| crystal | case | theory | remark | result |
|---|---|---|---|---|
| clean TiN(100) | MoCl5 adsorbed on a full inhibitor layer of methanesulfonic acid (bound by MeSO3H → CH3SO3* + ½ H2; 5.6 per nm²), less one molecule per cell,, 1.78 nm² cell, gas at 10 Pa | transition-state theory on r²SCAN+rVV10 | not checked against measurements; each molecule is taken to wait as the bound ion; the adsorbed precursor is ionized, so this holds only at about one per cell; with estimated vibrations | lg θeq for molecular adsorption at 400 °C, with no reactions considered -1.8 |
| amorphous Si3N4 surface with 4.3 NH2 nm⁻² and 4.3 NH nm⁻² | bis(1-dimethylamino-2-propoxo)copper adsorbed, 2.33 nm² cell, gas at 10 Pa | transition-state theory on r²SCAN+rVV10 | not checked against measurements; one patch of a glass that a learned potential made; the slab has a lower form | lg θeq for molecular adsorption at 250 °C, with no reactions considered -2.7 |
| bare Ru(0001) slab | H2O adsorbed on a full inhibitor layer of benzenethiol (bound by PhSH → C6H5S* + ½ H2; 1.9 per nm²), 1.57 nm² cell, gas at 10 Pa | transition-state theory on r²SCAN+rVV10 | this method missed its lab check on layers' densities and losses | lg θeq for molecular adsorption at 250 °C, with no reactions considered -6.9 |
| bare Cu(111) slab | RuO4 adsorbed on a full inhibitor layer of butyltrihydroxysilane (bound by Si(nBu)(OH)3 → SiC4H11O3* + ½ H2; 5.4 per nm²), less one molecule per cell,, 1.48 nm² cell, gas at 10 Pa | transition-state theory on rev-vdW-DF2//r²SCAN+rVV10 | not checked against measurements; it binds more strongly between the inhibitors; the reference layer relaxed to a lower form; with estimated vibrations | lg θeq for molecular adsorption at 250 °C, with no reactions considered -4.5 |
| amorphous Al2O3 surface with an OH density of 7.2 nm⁻² | MoCl5 adsorbed on a full inhibitor layer of benzoic acid (bound by PhCOOH + OH* → C7H5O2* + H2O; 4.5 per nm²), less one molecule per cell,, 1.11 nm² cell, gas at 10 Pa | transition-state theory on r²SCAN+rVV10 | not checked against measurements; one patch of a glass that a learned potential made; the slab has a lower form; with estimated vibrations | lg θeq for molecular adsorption at 400 °C, with no reactions considered -7.8 |
| hydroxylated h-La2O3(0001) with 10.0 OH nm⁻² | MoO2Cl2 adsorbed on a full inhibitor layer of butanethiol (bound by BuSH + OH* → C4H9S* + H2O; 5.8 per nm²), less one molecule per cell,, 1.20 nm² cell, gas at 10 Pa | transition-state theory on HSE06-D3(BJ)//r²SCAN+rVV10 | not checked against measurements; the slab has a lower form; the surface has many forms, and lower ones may exist; with estimated vibrations | lg θeq for molecular adsorption at 400 °C, with no reactions considered -8.5 |
| amorphous MoO3 with 4.1 OH/nm² (model of the native oxide on Mo) | MoO2Cl2 adsorbed on a full inhibitor layer of bis(dimethylamino)dimethylsilane (bound by SiMe2(NMe2)2 + H* → SiC4H12N* + C2H7N; 2.0 per nm²), less one molecule per cell,, 1.46 nm² cell, gas at 10 Pa | transition-state theory on rev-vdW-DF2//r²SCAN+rVV10 | not checked against measurements; one patch of a glass that a learned potential made; with estimated vibrations | lg θeq for molecular adsorption at 400 °C, with no reactions considered -9.1 |
| amorphous WO3 with 4.1 OH per nm² (a model of tungsten's native oxide), carrying the product of O-H* + Ru(acac)2(CO)2 → O-Ru(acac)(CO)2* + Hacac | H2 adsorbed, 1.46 nm² cell, gas at 10 Pa | transition-state theory on ωB97M-V//r²SCAN+rVV10 | not checked against measurements; one patch of a glass that a learned potential made; the precursor's own reaction is doubtful | lg θeq for molecular adsorption at 250 °C, with no reactions considered -8.2 |
| bare Pt(111) slab | MoO2Cl2 adsorbed on a full inhibitor layer of butanal (bound by butanal → C4H7O* + ½ H2; 5.4 per nm²), less one molecule per cell,, 1.67 nm² cell, gas at 10 Pa | transition-state theory on rev-vdW-DF2//r²SCAN+rVV10 | not checked against measurements; it binds more strongly between the inhibitors; rates may be too high at low temperature; the reference layer relaxed to a lower form; with estimated vibrations | lg θeq for molecular adsorption at 400 °C, with no reactions considered -11.5 |
| chlorinated monoclinic HfO2(-111), with 2.3 terminal Cl and 6.9 bridging Cl per nm² | bis(ethylbenzene)molybdenum adsorbed, 1.31 nm² cell, gas at 10 Pa | transition-state theory on r²SCAN+rVV10 | not checked against measurements; an electron probably moves on adsorption; includes the strain of a crowded layer | lg θeq for molecular adsorption at 250 °C, with no reactions considered -6.0 |
| amorphous SiO2 with 4.1 OH per nm² | tris(tert-butoxy)(hydroxy)silane adsorbed on a full inhibitor layer of (dimethylamino)trimethylsilane (bound by SiMe3(NMe2) + H* → SiC3H9* + C2H7N; 2.8 per nm²), less one molecule per cell,, 1.45 nm² cell, gas at 10 Pa | transition-state theory on HSE06-D3(BJ)//r²SCAN+rVV10 | not checked against measurements; one patch of a glass that a learned potential made; the slab has a lower form; with estimated vibrations | lg θeq for molecular adsorption at 250 °C, with no reactions considered -6.9 |
| hydroxylated monoclinic ZrO2(-111), with 4.5 bridging OH per nm², carrying the product of Ru(chd)(CO)3 → Ru(chd)(CO)2* + CO | H2 adsorbed, 1.33 nm² cell, gas at 10 Pa | transition-state theory on HSE06-D3(BJ)//r²SCAN+rVV10 | not checked against measurements | lg θeq for molecular adsorption at 250 °C, with no reactions considered -7.5 |
| bare Mo(110) slab | MoF6 adsorbed on a full inhibitor layer of (dimethylamino)trimethylsilane (bound by SiMe3(NMe2) → SiC5H14N* + ½ H2; 2.0 per nm²), 1.54 nm² cell, gas at 10 Pa | transition-state theory on r²SCAN+rVV10 | not checked against measurements; with estimated vibrations | lg θeq for molecular adsorption at 400 °C, with no reactions considered 0.0 |
| amorphous InGaZnO4 surface with an OH density of 6.9 nm⁻² | MoOCl4 adsorbed, 1.16 nm² cell, gas at 10 Pa | transition-state theory on HSE06-D3(BJ)//r²SCAN+rVV10 | not checked against measurements; includes a rearrangement of the surface; one patch of a glass that a learned potential made; the adsorbed molecule has a nearly broken bond; the slab has a lower form | lg θeq for molecular adsorption at 250 °C, with no reactions considered 0.0 |
| bare W-terminated WC(0001) | tetrakis(dimethylamido)hafnium adsorbed on a full inhibitor layer of aniline (bound by aniline → C6H6N* + ½ H2; 3.4 per nm²), less one molecule per cell,, 0.88 nm² cell, gas at 10 Pa | transition-state theory on optB88-vdW//r²SCAN+rVV10 | not checked against measurements; crowded by its periodic images; the layer has a lower form; with estimated vibrations | lg θeq for molecular adsorption at 250 °C, with no reactions considered -2.9 |
| Si0.5Ge0.5(100) carrying OH on the Si and H on the Ge of each dimer, alternately on either side of the row | MoCl5 adsorbed on a full inhibitor layer of (dimethylamino)trimethylsilane (bound by SiMe3(NMe2) + H* → SiC3H9* + C2H7N; 3.3 per nm²), less one molecule per cell,, 1.22 nm² cell, gas at 10 Pa | transition-state theory on optB88-vdW//r²SCAN+rVV10 | not checked against measurements; an electron may have moved between the precursor and the surface; one random arrangement of the alloy; with estimated vibrations | lg θeq for molecular adsorption at 400 °C, with no reactions considered -3.6 |